Computed values

We ran r2SCAN+rVV10 and r2SCAN on tetragonal AgZn2InTe4 (I-42m, No. 121) and found that its piezoelectric stress coefficient e_33 maximized over crystal orientation is 0.00 C/m2, its largest longitudinal piezoelectric modulus d is 0.1 pC/N, its max. piezo charge constant d (shear mode) is 0.2 pC/N, its magnitude of the hydrostatic piezoelectric coefficient d_h is 0.0 pC/N, its largest longitudinal open-circuit electric field per unit uniaxial stress is 0.9 mV m/N and its largest electromechanical coupling k_t² is 0.0 %.

We ran r2SCAN on tetragonal ZnBeS2 (I-42d, No. 122) and found that its piezoelectric stress coefficient e_33 maximized over crystal orientation is 0.01 C/m2, its largest longitudinal piezoelectric modulus d is 0.1 pC/N, its max. piezo charge constant d (shear mode) is 0.5 pC/N, its magnitude of the hydrostatic piezoelectric coefficient d_h is 0.0 pC/N, its largest longitudinal open-circuit electric field per unit uniaxial stress is 1.6 mV m/N and its largest electromechanical coupling k_t² is 0.0 %.

We ran r2SCAN+rVV10 and r2SCAN on rhombohedral ordered Ba0.5Sr0.5Te0.5S0.5 (R3m, No. 160) and found that its piezoelectric stress coefficient e_33 maximized over crystal orientation is 0.14 C/m2, its largest longitudinal piezoelectric modulus d is 1.9 pC/N, its max. piezo charge constant d (shear mode) is 3.1 pC/N, its magnitude of the hydrostatic piezoelectric coefficient d_h is 1.2 pC/N, its largest longitudinal open-circuit electric field per unit uniaxial stress is 18.5 mV m/N and its largest electromechanical coupling k_t² is 0.2 %.

We ran r2SCAN on tetragonal ScGe2TaO8 (I-4m2, No. 119) and found that its piezoelectric stress coefficient e_33 maximized over crystal orientation is 0.57 C/m2, its largest longitudinal piezoelectric modulus d is 2.9 pC/N, its max. piezo charge constant d (shear mode) is 6.6 pC/N, its magnitude of the hydrostatic piezoelectric coefficient d_h is 0.0 pC/N, its largest longitudinal open-circuit electric field per unit uniaxial stress is 19.7 mV m/N and its largest electromechanical coupling k_t² is 0.6 %.

When TiRhSn (Cm) is calculated with r2SCAN, the piezoelectric stress coefficient e_33 maximized over crystal orientation is 1.59 C/m2, the largest longitudinal piezoelectric modulus d is 11.5 pC/N, the max. piezo charge constant d (shear mode) is 22.1 pC/N, the magnitude of the hydrostatic piezoelectric coefficient d_h is 3.4 pC/N, the largest longitudinal open-circuit electric field per unit uniaxial stress is 34.6 mV m/N and the largest electromechanical coupling k_t² is 3.3 %.

We ran r2SCAN on orthorhombic CuAlTeS (I212121, No. 24) and found that its piezoelectric stress coefficient e_33 maximized over crystal orientation is 0.04 C/m2, its largest longitudinal piezoelectric modulus d is 0.4 pC/N, its max. piezo charge constant d (shear mode) is 0.9 pC/N, its magnitude of the hydrostatic piezoelectric coefficient d_h is 0.0 pC/N, its largest longitudinal open-circuit electric field per unit uniaxial stress is 5.0 mV m/N and its largest electromechanical coupling k_t² is 0.0 %.

When 21R-silicon carbide (R3m, No. 160) is calculated with r2SCAN, the piezoelectric stress coefficient e_33 maximized over crystal orientation is 0.03 C/m2, the largest longitudinal piezoelectric modulus d is 0.1 pC/N, the max. piezo charge constant d (shear mode) is 0.2 pC/N, the magnitude of the hydrostatic piezoelectric coefficient d_h is 0.0 pC/N, the largest longitudinal open-circuit electric field per unit uniaxial stress is 0.9 mV m/N and the largest electromechanical coupling k_t² is 0.0 %.

We ran r2SCAN on MgHgZn2S4 (I-42m) and found that its piezoelectric stress coefficient e_33 maximized over crystal orientation is 0.35 C/m2, its largest longitudinal piezoelectric modulus d is 5.0 pC/N, its max. piezo charge constant d (shear mode) is 10.1 pC/N, its magnitude of the hydrostatic piezoelectric coefficient d_h is 0.0 pC/N, its largest longitudinal open-circuit electric field per unit uniaxial stress is 55.4 mV m/N and its largest electromechanical coupling k_t² is 1.2 %.

We ran r2SCAN+rVV10 and r2SCAN on monoclinic InSbSe (Cm, No. 8) and found that its piezoelectric stress coefficient e_33 maximized over crystal orientation is 0.29 C/m2, its largest longitudinal piezoelectric modulus d is 11.0 pC/N, its max. piezo charge constant d (shear mode) is 13.9 pC/N, its magnitude of the hydrostatic piezoelectric coefficient d_h is 10.9 pC/N, its largest longitudinal open-circuit electric field per unit uniaxial stress is 140 mV m/N and its largest electromechanical coupling k_t² is 3.7 %.

When tetragonal Na2CdSnS4 (I-4, No. 82) is calculated with r2SCAN+rVV10 and r2SCAN, the piezoelectric stress coefficient e_33 maximized over crystal orientation is 0.49 C/m2, the magnitude of the hydrostatic piezoelectric coefficient d_h is 0.0 pC/N, the largest electromechanical coupling k_t² is 6.9 %, the highest thickness-shear piezoelectric coupling K² is 34.6 %, the max. e31,f (clamped film) is 1.09 C/m2 and the maximum energy harvesting figure of merit is 13.5 GPa.

We ran r2SCAN on Li2ZnSiO4 (Pmn21) and found that its piezoelectric stress coefficient e_33 maximized over crystal orientation is 0.84 C/m2, its largest longitudinal piezoelectric modulus d is 6.6 pC/N, its max. piezo charge constant d (shear mode) is 9.5 pC/N, its magnitude of the hydrostatic piezoelectric coefficient d_h is 0.1 pC/N, its largest longitudinal open-circuit electric field per unit uniaxial stress is 96.5 mV m/N and its largest electromechanical coupling k_t² is 6.1 %.

We ran r2SCAN on RbZn2(BO3)Cl2 (R32) and found that its piezoelectric stress coefficient e_33 maximized over crystal orientation is 0.12 C/m2, its largest longitudinal piezoelectric modulus d is 2.6 pC/N, its max. piezo charge constant d (shear mode) is 6.2 pC/N, its magnitude of the hydrostatic piezoelectric coefficient d_h is 0.0 pC/N, its largest longitudinal open-circuit electric field per unit uniaxial stress is 63.4 mV m/N and its largest electromechanical coupling k_t² is 0.4 %.

We ran r2SCAN on tetragonal ZrSnO4 (I-4m2, No. 119) and found that its piezoelectric stress coefficient e_33 maximized over crystal orientation is 0.12 C/m2, its largest longitudinal piezoelectric modulus d is 0.6 pC/N, its max. piezo charge constant d (shear mode) is 2.6 pC/N, its magnitude of the hydrostatic piezoelectric coefficient d_h is 0.0 pC/N, its largest longitudinal open-circuit electric field per unit uniaxial stress is 6.6 mV m/N and its largest electromechanical coupling k_t² is 0.1 %.

When orthorhombic YSi3N5 (P212121, No. 19) is calculated with r2SCAN, the piezoelectric stress coefficient e_33 maximized over crystal orientation is 0.82 C/m2, the largest longitudinal piezoelectric modulus d is 4.1 pC/N, the max. piezo charge constant d (shear mode) is 11.7 pC/N, the magnitude of the hydrostatic piezoelectric coefficient d_h is 0.0 pC/N, the largest longitudinal open-circuit electric field per unit uniaxial stress is 29.9 mV m/N and the largest electromechanical coupling k_t² is 1.6 %.

We ran r2SCAN on orthorhombic SrZn2Ti2O7 (Imm2, No. 44) and found that its piezoelectric stress coefficient e_33 maximized over crystal orientation is 1.44 C/m2, its largest longitudinal piezoelectric modulus d is 22.7 pC/N, its max. piezo charge constant d (shear mode) is 20.7 pC/N, its magnitude of the hydrostatic piezoelectric coefficient d_h is 9.5 pC/N, its largest longitudinal open-circuit electric field per unit uniaxial stress is 176 mV m/N and its largest electromechanical coupling k_t² is 15.9 %.

When TaRuAs (F-43m) is calculated with r2SCAN, the piezoelectric stress coefficient e_33 maximized over crystal orientation is 0.47 C/m2, the largest longitudinal piezoelectric modulus d is 2.7 pC/N, the max. piezo charge constant d (shear mode) is 4.7 pC/N, the magnitude of the hydrostatic piezoelectric coefficient d_h is 0.0 pC/N, the largest longitudinal open-circuit electric field per unit uniaxial stress is 10.5 mV m/N and the largest electromechanical coupling k_t² is 0.3 %.

When monoclinic Sr3Cr2HfO9 (C2, No. 5) is calculated with r2SCAN+U and HSE06, the piezoelectric stress coefficient e_33 maximized over crystal orientation is 1.07 C/m2, the largest longitudinal piezoelectric modulus d is 3.7 pC/N, the max. piezo charge constant d (shear mode) is 4.8 pC/N, the magnitude of the hydrostatic piezoelectric coefficient d_h is 2.7 pC/N, the largest longitudinal open-circuit electric field per unit uniaxial stress is 12.5 mV m/N and the largest electromechanical coupling k_t² is 1.2 %.

We ran r2SCAN+U and HSE06 on CaFe2F10 (Pc) and found that its piezoelectric stress coefficient e_33 maximized over crystal orientation is 0.17 C/m2, its magnitude of the hydrostatic piezoelectric coefficient d_h is 10.1 pC/N, its largest electromechanical coupling k_t² is 1.9 %, its max. e31,f (clamped film) is 0.19 C/m2 and its maximum energy harvesting figure of merit is 0.54 GPa.

We ran r2SCAN on cubic MgHfIrAl (F-43m, No. 216) and found that its piezoelectric stress coefficient e_33 maximized over crystal orientation is 1.40 C/m2, its largest longitudinal piezoelectric modulus d is 6.1 pC/N, its max. piezo charge constant d (shear mode) is 10.6 pC/N, its magnitude of the hydrostatic piezoelectric coefficient d_h is 0.0 pC/N, its largest longitudinal open-circuit electric field per unit uniaxial stress is 19.9 mV m/N and its largest electromechanical coupling k_t² is 2.1 %.

When tetragonal Ag2CdGeS4 (I-42m, No. 121) is calculated with r2SCAN, the piezoelectric stress coefficient e_33 maximized over crystal orientation is 0.34 C/m2, the largest longitudinal piezoelectric modulus d is 8.0 pC/N, the max. piezo charge constant d (shear mode) is 15.9 pC/N, the magnitude of the hydrostatic piezoelectric coefficient d_h is 0.0 pC/N, the largest longitudinal open-circuit electric field per unit uniaxial stress is 89.6 mV m/N and the largest electromechanical coupling k_t² is 1.5 %.

When half-Heusler NbRuSb (F-43m) is calculated with r2SCAN, the piezoelectric stress coefficient e_33 maximized over crystal orientation is 1.70 C/m2, the largest longitudinal piezoelectric modulus d is 11.8 pC/N, the max. piezo charge constant d (shear mode) is 20.5 pC/N, the magnitude of the hydrostatic piezoelectric coefficient d_h is 0.0 pC/N, the largest longitudinal open-circuit electric field per unit uniaxial stress is 34.9 mV m/N and the largest electromechanical coupling k_t² is 3.3 %.

When SrCa3Mn2O8 (P4mm) is calculated with r2SCAN+U and HSE06, the piezoelectric stress coefficient e_33 maximized over crystal orientation is 0.26 C/m2, the largest longitudinal piezoelectric modulus d is 1.2 pC/N, the max. piezo charge constant d (shear mode) is 3.4 pC/N, the magnitude of the hydrostatic piezoelectric coefficient d_h is 0.8 pC/N, the largest longitudinal open-circuit electric field per unit uniaxial stress is 7.1 mV m/N and the largest electromechanical coupling k_t² is 0.2 %.

When tetragonal AgGaSiS4 (I-4, No. 82) is calculated with r2SCAN, the piezoelectric stress coefficient e_33 maximized over crystal orientation is 0.24 C/m2, the largest longitudinal piezoelectric modulus d is 4.7 pC/N, the max. piezo charge constant d (shear mode) is 8.9 pC/N, the magnitude of the hydrostatic piezoelectric coefficient d_h is 0.0 pC/N, the largest longitudinal open-circuit electric field per unit uniaxial stress is 62.8 mV m/N and the largest electromechanical coupling k_t² is 1.0 %.

When defect chalcopyrite zinc gallium selenide is calculated with r2SCAN, the piezoelectric stress coefficient e_33 maximized over crystal orientation is 0.07 C/m2, the largest longitudinal piezoelectric modulus d is 1.0 pC/N, the max. piezo charge constant d (shear mode) is 2.1 pC/N, the magnitude of the hydrostatic piezoelectric coefficient d_h is 0.0 pC/N, the largest longitudinal open-circuit electric field per unit uniaxial stress is 11.0 mV m/N and the largest electromechanical coupling k_t² is 0.1 %.

We ran r2SCAN+rVV10 and r2SCAN on orthorhombic selenium (Se) (C2221, No. 20) and found that its piezoelectric stress coefficient e_33 maximized over crystal orientation is 0.24 C/m2, its largest longitudinal piezoelectric modulus d is 24.5 pC/N, its magnitude of the hydrostatic piezoelectric coefficient d_h is 0.0 pC/N, its largest longitudinal open-circuit electric field per unit uniaxial stress is 305 mV m/N, its largest electromechanical coupling k_t² is 3.4 % and its highest thickness-shear piezoelectric coupling K² is 12.1 %.

When ScInCrF6 (C2) is calculated with r2SCAN+U and HSE06, the piezoelectric stress coefficient e_33 maximized over crystal orientation is 0.50 C/m2, the largest longitudinal piezoelectric modulus d is 14.0 pC/N, the max. piezo charge constant d (shear mode) is 31.6 pC/N, the magnitude of the hydrostatic piezoelectric coefficient d_h is 13.0 pC/N, the largest longitudinal open-circuit electric field per unit uniaxial stress is 150 mV m/N and the largest electromechanical coupling k_t² is 6.1 %.

We ran r2SCAN on α-lithium amide (I-4, No. 82) and found that its piezoelectric stress coefficient e_33 maximized over crystal orientation is 0.09 C/m2, its largest longitudinal piezoelectric modulus d is 3.2 pC/N, its max. piezo charge constant d (shear mode) is 10.9 pC/N, its magnitude of the hydrostatic piezoelectric coefficient d_h is 0.0 pC/N, its largest longitudinal open-circuit electric field per unit uniaxial stress is 55.8 mV m/N and its largest electromechanical coupling k_t² is 0.3 %.

When stibiocolumbite (NbSbO4) is calculated with r2SCAN, the piezoelectric stress coefficient e_33 maximized over crystal orientation is 3.59 C/m2, the largest longitudinal piezoelectric modulus d is 46.4 pC/N, the max. piezo charge constant d (shear mode) is 109 pC/N, the magnitude of the hydrostatic piezoelectric coefficient d_h is 51.9 pC/N, the largest longitudinal open-circuit electric field per unit uniaxial stress is 67.7 mV m/N and the largest electromechanical coupling k_t² is 17.6 %.

We ran r2SCAN+rVV10 and r2SCAN on hexagonal lithium iodide (LiI) (P63mc, No. 186) and found that its piezoelectric stress coefficient e_33 maximized over crystal orientation is 0.20 C/m2, its largest longitudinal piezoelectric modulus d is 14.2 pC/N, its max. piezo charge constant d (shear mode) is 20.6 pC/N, its magnitude of the hydrostatic piezoelectric coefficient d_h is 0.4 pC/N, its largest longitudinal open-circuit electric field per unit uniaxial stress is 297 mV m/N and its largest electromechanical coupling k_t² is 3.4 %.

We ran r2SCAN+U and HSE06 on Fe3B7O14 (Cc) and found that its piezoelectric stress coefficient e_33 maximized over crystal orientation is 0.34 C/m2, its largest longitudinal piezoelectric modulus d is 1.4 pC/N, its max. piezo charge constant d (shear mode) is 1.5 pC/N, its magnitude of the hydrostatic piezoelectric coefficient d_h is 1.9 pC/N, its largest longitudinal open-circuit electric field per unit uniaxial stress is 25.6 mV m/N and its largest electromechanical coupling k_t² is 0.9 %.

We ran r2SCAN on rhombohedral KZn4Sb3O12 (R3, No. 146) and found that its piezoelectric stress coefficient e_33 maximized over crystal orientation is 0.44 C/m2, its largest longitudinal piezoelectric modulus d is 4.5 pC/N, its max. piezo charge constant d (shear mode) is 9.0 pC/N, its magnitude of the hydrostatic piezoelectric coefficient d_h is 0.3 pC/N, its largest longitudinal open-circuit electric field per unit uniaxial stress is 54.7 mV m/N and its largest electromechanical coupling k_t² is 1.2 %.

When tetragonal NiAsO4 (I41md, No. 109) is calculated with r2SCAN+U and HSE06, the piezoelectric stress coefficient e_33 maximized over crystal orientation is 1.74 C/m2, the largest longitudinal piezoelectric modulus d is 7.7 pC/N, the max. piezo charge constant d (shear mode) is 10.6 pC/N, the magnitude of the hydrostatic piezoelectric coefficient d_h is 3.7 pC/N, the largest longitudinal open-circuit electric field per unit uniaxial stress is 44.9 mV m/N and the largest electromechanical coupling k_t² is 4.2 %.